Q: What does PBEsol on r²SCAN geometries give for Si-site W (WSi) in trimolybdenum silicide (space group No. 223) (rich limits set by the pure elements or spontaneous vacancies, ignoring other compounds) (remark: not checked against measurements)?
A: The solution energy (Mo-rich, W from bulk W) is 1.00 eV and the solution energy (Si-rich, W from bulk W) is 2.48 eV.

Task: estimate the optB86b-vdW on r²SCAN geometries result for K on Ni's site in NiAl (space group Pm-3m) (rich limits set by the pure elements or spontaneous vacancies, ignoring other compounds) (remark: not checked against measurements; may not be converged with the cell's size).
Answer: solution energy (Ni-rich, K from bulk K) 6.39 eV and solution energy (Al-rich, K from bulk K) 5.32 eV

Task: estimate the RPBE on r²SCAN geometries result for K on W's site in WC (space group P-6m2) (remark: not checked against measurements; may not be converged with the cell's size).
Answer: solution energy (against bulk K and bulk W) 11.05 eV

Q: What does RPBE on r²SCAN geometries give for Ru-site Cu (CuRu) in ruthenium monosilicide (space group No. 221) (rich limits set by the pure elements or spontaneous vacancies, ignoring other compounds) (remark: not checked against measurements)?
A: The solution energy (Ru-rich, Cu from bulk Cu) is 1.70 eV and the solution energy (Si-rich, Cu from bulk Cu) is 1.23 eV.

Task: estimate the RPBE on r²SCAN geometries result for a Zn interstitial (Zn<sub>i</sub>) in Ta<sub>5</sub>N<sub>6</sub> (space group No. 193) (remark: not checked against measurements).
Answer: solution energy (against bulk Zn) 2.79 eV

Q: What does PBEsol on r²SCAN geometries give for Si-site Cd (CdSi) in titanium silicon carbide (space group No. 194) (remark: not checked against measurements)?
A: The solution energy (against bulk Cd and bulk Si) is 1.55 eV.

Q: What does optB86b-vdW on r²SCAN geometries give for Ru-site Ni (NiRu) in RuTi (space group No. 221) (remark: not checked against measurements)?
A: The solution energy (against bulk Ni and bulk Ru) is 1.06 eV.

Task: estimate the PBEsol on r²SCAN geometries result for interstitial Sr in amorphous BN with sp²-hybridized bonding (charge 0, mean over cells' lowest sites) (remark: not checked against measurements; the glass is a bond-switching model; charge or spin leaves the guest in some cells; the glass settled further in some cells).
Answer: solution energy (against bulk Sr) -2.45 eV and solution energy (against a free Sr atom) -4.26 eV

Q: What does r²SCAN on r²SCAN+rVV10 geometries give for one HF molecule in amorphous SiO<sub>2</sub> structure of typical density obtained via bond-switching moves (at one cell's lowest site, centred 2.49 Å from the nearest atom of the undisturbed glass, closest contact H to O 1.62 Å) (remark: not checked against measurements; the glass is a bond-switching model)?
A: The solution energy (from the free gas, negative if bound) is -0.43 eV.

Task: estimate the optB86b-vdW on r²SCAN geometries result for Ag on Ni's site in Ni2Si (space group Pnma) (the lowest of the inequivalent sites) (remark: not checked against measurements).
Answer: solution energy (against bulk Ag and bulk Ni) 1.89 eV

Q: What does r²SCAN+rVV10 on r²SCAN geometries give for interstitially incorporated Ti in amorphous SiO<sub>2</sub> (charge +1, Fermi level at mid-gap, mean over cells' lowest sites) (remark: not checked against measurements; a learned potential made the glass)?
A: The solution energy (against bulk Ti) is 0.54 eV and the solution energy (against a free Ti atom) is -4.34 eV.

Q: What does PBEsol on r²SCAN geometries give for Rh-site vanadium in rhodium aluminide (space group No. 221) (remark: not checked against measurements)?
A: The solution energy (against bulk V and bulk Rh) is 2.23 eV.

Task: estimate the RPBE on r²SCAN geometries result for Zr-site Nb (NbZr) in zirconium nitride (space group No. 225) (rich limits set by the pure elements or spontaneous vacancies, ignoring other compounds) (remark: not checked against measurements).
Answer: solution energy (Zr-rich, Nb from bulk Nb) 1.04 eV and solution energy (N-rich, Nb from bulk Nb) -0.93 eV

Q: What does r²SCAN+rVV10 give for one triplet O2 molecule in GeSe<sub>2</sub> (amorphous) (at one cell's lowest site, centred 3.39 Å from the nearest atom of the undisturbed glass, closest contact O to Se 3.38 Å) (remark: not checked against measurements; a learned potential made the glass; the search can miss sites where the gas takes an electron or reacts)?
A: The solution energy (from the free gas, negative if bound) is -0.25 eV and the zero-point correction to the solution energy is 0.02 eV.

Task: estimate the r2SCAN result for interstitially incorporated Zn in amorphous Na<sub>2</sub>Si<sub>2</sub>O<sub>5</sub> (charge +1, Fermi level at mid-gap, mean over cells' lowest sites) (remark: not checked against measurements; a learned potential made the glass).
Answer: solution energy (against bulk Zn) 0.90 eV and solution energy (against a free Zn atom) -0.58 eV

Q: What does r2SCAN give for Al-site Si (SiAl) in OsAl (space group No. 221) (rich limits set by the pure elements or spontaneous vacancies, ignoring other compounds) (remark: not checked against measurements)?
A: The solution energy (Os-rich, Si from bulk Si) is -1.13 eV and the solution energy (Al-rich, Si from bulk Si) is -0.24 eV.

Q: What does PBEsol on r²SCAN geometries give for Mo-site Li (LiMo) in Mo<sub>3</sub>Al (space group No. 223) (rich limits set by the pure elements or spontaneous vacancies, ignoring other compounds) (remark: not checked against measurements)?
A: The solution energy (Mo-rich, Li from bulk Li) is 1.84 eV and the solution energy (Al-rich, Li from bulk Li) is 1.52 eV.

Task: estimate the optB86b-vdW on r²SCAN geometries result for C-site Bi (BiC) in titanium carbide (space group No. 225) (remark: not checked against measurements).
Answer: solution energy (against bulk Bi and diamond) 8.01 eV

Task: estimate the r2SCAN result for Si-site K (KSi) in trinickel silicide (space group No. 221) (remark: not checked against measurements).
Answer: solution energy (against bulk K and bulk Si) 6.89 eV

Task: estimate the RPBE on rescaled r²SCAN geometries result for carbon trapped by the tungsten vacancy in tungsten mononitride (space group No. 221) (C next to 5 W, including the vacancy's formation, C taken from CH4 with release of H2, removed W referred to the pure element) (remark: not checked against measurements).
Answer: solution energy (without zero-point energy) 4.39 eV and solution energy (with zero-point energy from r2SCAN) 3.87 eV

Q: What does PBEsol on r²SCAN geometries give for Ta-site La (LaTa) in ditantalum nitride (space group No. 162) (remark: not checked against measurements)?
A: The solution energy (against bulk La and bulk Ta) is 2.99 eV.

Q: What does DD-PBE0 on r²SCAN geometries give for an extra Ge atom in amorphous SiOₓ with x = 1.5 (charge +1, Fermi level at mid-gap, mean over cells' lowest sites) (remark: not checked against measurements; the glass is a bond-switching model; charge or spin leaves the guest in some cells)?
A: The solution energy (against a free Ge atom) is -0.38 eV.

Q: What does PBEsol on r²SCAN geometries give for W-site Nb (NbW) in tungsten disilicide (space group No. 139) (remark: not checked against measurements; may not be converged with the cell's size)?
A: The solution energy (against bulk Nb and bulk W) is -0.50 eV.

Task: estimate the HSE06 on r²SCAN geometries result for interstitially incorporated Ni in amorphous In<sub>2</sub>O<sub>3</sub> (charge +3, Fermi level at mid-gap, mean over cells' lowest sites) (remark: not checked against measurements; a learned potential made the glass).
Answer: solution energy (against a free Ni atom) -6.31 eV